{"compound": "Ti₂PtS₄Se₂", "space_group": "P3m1", "method": "rVV10", "density of states within about 0.2 eV of the Fermi energy [states/eV per atom]": 0.254}
{"compound": "WIr", "space_group": "Cmmm", "method": "r2SCAN+SOC", "density of states within about 0.2 eV of the Fermi energy [states/eV per atom]": 0.721, "average v_F [10⁵ m/s]": 3.903}
{"compound": "La2NiAg", "space_group": "P4/mmm", "method": "BEEF-vdW", "density of states within about 0.2 eV of the Fermi energy [states/eV per atom]": 1.162, "average v_F [10⁵ m/s]": 3.389}
{"compound": "BaMg₂Au", "space_group": "R3m", "method": "GGA-PBEsol", "density of states within about 0.2 eV of the Fermi energy [states/eV per atom]": 0.621, "average v_F [10⁵ m/s]": 4.963, "VRH shear modulus G [GPa]": 13.56, "E_Hill [GPa]": 35.65, "stiffness matrix element C11 [GPa]": 66.68, "stiffness matrix element C12 [GPa]": 34.05}
{"compound": "HfCuSiP", "space_group": "P4/nmm", "method": "r2SCAN+rVV10", "density of states within about 0.2 eV of the Fermi energy [states/eV per atom]": 0.154}
{"compound": "Sr₂RuAlO₆", "space_group": "Fm-3m", "method": "BLYP+SOC", "remark": "not the ground state", "density of states within about 0.2 eV of the Fermi energy [states/eV per atom]": 0.247, "maximum site-projected spin moment [μB]": 1.691, "magnitude of the largest atomic orbital magnetic moment [μB]": 0.033}
{"compound": "Cu₇In", "space_group": "Fm-3m", "method": "HSE", "density of states within about 0.2 eV of the Fermi energy [states/eV per atom]": 0.161}
{"compound": "BaPtSn₃", "space_group": "I4mm", "method": "PBEsol+SOC", "density of states within about 0.2 eV of the Fermi energy [states/eV per atom]": 0.339}